DFT results

formula & symmetry & functional & ΔE$_f$ [eV/atom] \\
\hline
NiCu & Cmmm & DFT-PBEsol & 0.1 \\